First-principles data

Within HSE06, CuPtO<sub>2</sub> (space group Pmna) (temperature: 300) is found to have a share of the heat-carrying phonons' scattering that is by four-phonon collisions at 300 K by the Boltzmann equation in HSE06 of 10.3 % and a free path beyond which half of the heat is carried at 300 K by the Boltzmann equation in HSE06 of 242.2 nm.